Computed values

Fm-3m Ag(100) on P-6m2 NbN(10-10) by r²SCAN+rVV10 → ideal work of separation 1.86 J/m2, shortest distance across the interface 2.26 angstrom, contact potential Vc -1.36 eV
Ni(001) coating on Ta2O5(100) by r²SCAN+rVV10 → interlayer distance at the interface 1.66 angstrom